formula  space group  case  theory  remark  result
beta-Si3N4  P63/m, hexagonal  Hf replacing Si neighboring a Si antisite on the N site, charge +3, Cs symmetry, local vibrational mode: the highest of 3 found about its light atoms, mainly a stretch of N-Si  r2SCAN meta-GGA  further local modes may be missing; may lie within the host's longitudinal optical band  normalized kinetic energy distribution (KED) weight in the mode for a neighboring N atom 1.66 Å away from the defect's Si 0.67; fraction of the mode's kinetic energy localized on the defect's Si atom 0.12
InGaZnO4  P2/m  Al on Ga's site next to Zn on Ga's site, Ga and Zn ordered in rows, charge 0, spin 1/2, about Cs symmetry, nucleus: Zn with 4 O at 1.94 to 1.99 Å, part of the defect, 2.54 Å from the atom with the most spin  DD-PBE0 on HSE06 geometries  -  ⁶⁷Zn quadrupolar coupling constant CQ 7.55 MHz; Voronoi atomic spin population ρ 0.006 electrons
methyl-terminated amorphous SiO2 with residual OH (2.8 Si-CH3 and 1.4 OH per nm²), a model of SiOCH  -  reaction O-H* + Ru(EtCp)(NC4H4) → O-Ru(EtCp)* + pyrrole (Ru(EtCp)(NC4H4) = (ethylcyclopentadienyl)(pyrrolyl)ruthenium) at a full inhibitor layer of acetic acid (bound by AcOH + OH* → C2H3O2* + H2O; 0.7 per nm²), in-plane cell area 1.45 nm²  optB88-vdW//r²SCAN+rVV10  not checked against measurements; one patch of a glass that a learned potential made; the slab may have a lower form  ΔE_rxn (separated reactants → adsorbed products) 0.03 eV; reaction energy from the separated reactants to the separated products 1.06 eV
single Sb atom on suspended single-layer 1T-HfSe2 with one V_Se in the top face  -  -  HSE06+rVV10 on r²SCAN+rVV10 geometries  not checked against measurements; may not be converged  through-layer migration barrier for an atom landing on the upper face, relative to its landing site 4.04 eV; ΔE‡ for upward passage through the sheet, relative to the landing site on the lower face 1.04 eV
one Re atom on a perfect, vacancy-free 1H-MoS2 ML sheet (freestanding)  -  -  r²SCAN+rVV10  this method missed its lab check; a lower state that displaces an atom of the sheet isn't counted  energy at the most stable site relative to bulk Re 5.27 eV
gaseous MoMe3  -  name: trimethylmolybdenum  CCSD(T)//ωB97X-D3(BJ)  not checked against measurements  first vertical ionization energy 7.72 eV; adiabatic ionization energy 7.50 eV; vertical first electron affinity 0.26 eV
gaseous Cr(O)Me2  -  name: dimethyloxochromium  ωB97M-V//ωB97X-D3(BJ)  not checked against measurements  adiabatic ionization energy 8.64 eV
dissociation of CH2C(C)CH2* into CH2CC* and CH2* on Mo/N-terminated β-Mo2N(001)  -  -  rev-vdW-DF2  the program warned about an electronic state  breaking C–C bond length in the transition state 2.20 angstrom; magnitude of the imaginary vibrational wavenumber at the saddle point, slab kept rigid 333 1/cm; net charge on the adsorbate at the saddle point (Bader partitioning) -1.55 e; E_ZPE(TS) − E_ZPE(IS) -0.11 eV
amorphous oxide of In and Ga in the atomic ratio 1:1  -  O atom (of a hydroxyl; neighbours Ga at 1.85 Å (which has 4 O), In at 2.14 Å (3 O); H at 0.992 Å; 0.99 Å from the defect) at interstitial H (charge -1; as a hydroxyl; nearest metals Ga at 2.3 Å, In at 2.5 Å, In at 2.8 Å, In at 3.1 Å and In at 3.4 Å)  LAK on r²SCAN geometries  such values missed their lab check; a learned potential made the glass; metals trap two of the electrons, and in HSE06 such forms are almost never as stable as charge +1; includes a lasting rearrangement of the glass  nuclear quadrupole coupling constant C_Q of ¹⁷O 6.54 MHz; EFG asymmetry parameter η 0.69
a-InGaZnO (In:Ga:Zn = 5:1:6)  -  O atom (bonded to 2 In and 1 Zn at 1.92 to 2.10 Å), undefected host, quenched structure no. 2  r2SCAN meta-GGA  such values missed their lab check; a learned potential made the glass; the sign means little, as η is near 1  nuclear quadrupole coupling constant C_Q of ¹⁷O 4.10 MHz; EFG asymmetry parameter η 0.97
(0001) slab in vacuum with 2 cation layers cleaved from bulk wurtzite AlN (space group P6_3mc)  -  2×2 slab, F⁻ on the positive side and H⁺ on the negative side, each at a coverage of 3 per 33 Å²  r²SCAN+rVV10  not checked against measurements; rough, as the bare film leaves this phase  reaction energy ΔE per +/− charge pair deposited on the surfaces of the adsorbate-free slab, with HF as reactant (negative if downhill) -2.267 eV
the gas-phase oxidative addition CuI + SiH2Cl2 → Cu(SiH2Cl)ClI  -  -  r²SCAN-D4//ωB97X-D3(BJ)  the same calculation in ωB97M-V missed its lab check on transition metals' reaction enthalpies; a species has a lower, rearranged form; a species is a high-lying triplet, not what would really form  enthalpy of reaction at 298 K 129.3 kJ mol⁻¹
F/Si(100)-(2×1) (1 ML, one F per dimer atom)  -  surface F atom (bonded to Zr of the adsorbate; 0.3 Å below the adsorbate-free surface's top heavy atom) beside reacted ZrCl4 (split into Cl3FZr (with F from the slab, on F) and Cl (on Si)), adsorption density 0.85 nm⁻²  r²SCAN ΔSCF on r²SCAN+rVV10 geometries  its lab check passed, but had no case like this; other products may be lower  F 1s core-electron binding energy (CEBE) from the adsorbate-free substrate's vacuum level on a scale anchored to one measured line 690.69 eV
initially bare monoclinic ZrO2(-111), after adsorbing 0.8 HBr per nm²  -  1.33 nm² cell  r²SCAN+rVV10  -  ⟨q_Bader⟩ before modification, surface O sites taking up 1 added H -1.21 e; mean QTAIM (Bader) atomic charge of surface O in the modified surface, 1 added H attached -1.29 e; pre-modification average O–Zr back-bond distance (bonds that remain unbroken) at surface O sites that bind 1 added H 1.979 angstrom; mean bond distance from surface O carrying 1 added H to its back-bonded Zr neighbors, intact bonds, after modification 2.178 angstrom
splitting of adsorbed Si3H8 into adsorbed SiH3SiHSiH3 and one hydrogen adatom on the silicon-terminated (10-11) plane of hexagonal MoSi2  -  -  RPBE//rev-vdW-DF2  the saddle is mainly another motion than the bond's breaking  apparent activation energy relative to the gas-phase reactant 0.63 eV
bare W(110)  -  surface W atom (bonded to 10 W, and to C of the adsorbate; level with the adsorbate-free surface's top heavy atom) beside intact adsorbed HCOOH, coverage 0.88 per nm²  r²SCAN+rVV10  -  shortest W–W bond length 2.69 angstrom; longest W–W bond length 3.34 angstrom; bond length between surface W and adsorbate C 2.19 angstrom
a-InGaZnO (In:Ga:Zn = 2:1:3)  -  O atom (bonded to 2 In, 1 Ga and 1 Zn; 2.77 Å from the defect) at an O vacancy holding one H (charge +1; as H on metal; the missing O was bonded to 1 In, 1 Ga and 2 Zn; nearest metals Ga at 1.8 Å, Zn at 2.0 Å, Zn at 2.4 Å, In at 2.6 Å and Zn at 3.5 Å)  HSE06 on r²SCAN geometries  such values missed their lab check; a learned potential made the glass  nuclear quadrupole coupling constant C_Q of ¹⁷O 2.72 MHz
pseudomorphic Pt film on the bare MgO(100) surface  -  2 ML film  r²SCAN+rVV10  -  Φ 5.75 eV; shortest distance between the first layer and substrate O atoms 2.31 angstrom; q_Bader per atom (first layer) -0.14 e; abs(μ_spin) per atom (Hirshfeld, top layer) 0.53 μB; d-band center of the top layer relative to the Fermi level -2.02 eV
a-InGaZnO (In:Ga:Zn = 1:3:6)  -  O atom (bonded to 2 Ga and 1 Zn; 2.93 Å from the defect) at an O vacancy holding one H (charge +1; as H on metal; the missing O was bonded to 1 Ga and 3 Zn; nearest metals Ga at 1.7 Å, Zn at 2.1 Å, Zn at 2.4 Å, Zn at 2.8 Å and Zn at 3.3 Å)  r2SCAN meta-GGA  such values missed their lab check; a learned potential made the glass  nuclear quadrupole coupling constant C_Q of ¹⁷O 5.69 MHz; EFG asymmetry parameter η 0.47
hydroxylated wurtzite ZnO(0001) (5.6 bridging OH nm⁻²) after Br substitution of 1.8 OH nm⁻²  -  1.08 nm² slab cell  HSE06//r²SCAN+rVV10  a rebuilt layer, which a real surface needn't reach; the polar slab has an unscreened field  ΔV_vac relative to the unmodified surface, referenced to the bulk-like potential in the slab interior 1.55 eV
wurtzite AlN alloyed with Mg and Zr at 12.5% and 12.5% of the cation sites, respectively  -  no applied stress, one quasirandom Al36Mg6Zr6N48 supercell, lowest-energy route found for polarity inversion of 48 f.u., path unconstrained  HSE06 on r²SCAN+rVV10 geometries  not checked against measurements  switching barrier Eb 62.5 meV per formula unit
hydroxylated monoclinic HfO2(-111), with 2.3 terminal OH and 2.3 bridging OH per nm²  -  surface O atom (bonded to H and Hf, and to Ga of the adsorbate; accepting an H bond from O; 0.1 Å above the adsorbate-free surface's top heavy atom) beside intact adsorbed GaEt3, coverage 0.76 per nm²  r²SCAN ΔSCF on r²SCAN+rVV10 geometries  its lab check passed, but had no case like this  O 1s core-electron binding energy (CEBE) from the adsorbate-free substrate's vacuum level on a scale anchored to one measured line 536.48 eV; O 1s core-level shift with respect to the substrate line 1.28 eV; O 1s core-level shift excluding final-state screening, relative to the same line of the substrate 0.42 eV; O 1s final-state shift vs. the substrate line 0.86 eV
Sr in place of Hf at the 180° domain wall on (100) in polar orthorhombic (Pca21) HfO2  -  with the tetragonal pattern kept and the polar layers in register, charge -2, defect at (0, 0, 0) of the non-polar parent's cell, one defect per 51 Å² of wall  LDA on r²SCAN+rVV10 geometries  not checked against measurements; uncorrected for its images' field, which can attract the wall  magnitude of the defect energy difference between the two domains 0.009 eV
C5H5 adsorbed on the Al/Sc-terminated Al3Sc(111) surface  -  slab cell with a surface area of 1.16 nm²  rev-vdW-DF2  -  work function at a coverage of 0.9 per nm² 4.12 eV; average net Bader charge on each adsorbate at 0.9 nm^-2 -0.59 e; work function at a coverage of 1.7 per nm² 3.99 eV; average net Bader charge on each adsorbate at 1.7 nm^-2 -0.61 e; work function at a coverage of 2.6 per nm² 4.00 eV; average net Bader charge on each adsorbate at 2.6 nm^-2 -0.61 e